First-principles data

With PBEsol, we obtain for V3P2Se3 [P-62m] a density of 5.969 g/cm³, a mean distance to the nearest neighbour of 2.425 Å, a lattice constant a of 6.926 Å, a lattice constant c of 3.024 Å and a mean distance from the P site to its 6 nearest neighbours of 2.596 Å.

With optB88-vdW, we obtain for Sn₂TaSe₆ [P3̄m1] (+2% biaxial strain in the (0001) plane) a density of states within about 0.2 eV of the Fermi level of 0.335 states/eV per atom, an energy relative to the unstrained cell of 8.024 meV/atom and a mean in-plane stress, positive in tension of 2.263 GPa.

With SevenNet-l3i5 (machine-learned potential), we obtain for CuCdO₂ [P4̄m2] (remark: without LO-TO splitting) a top optical phonon of 520 cm⁻¹.

With MACE-MPA-0 (machine-learned potential), we obtain for ordered CoGe₀.₅Si₀.₅ [P4/mmm] an energy of formation of -0.24 eV per atom.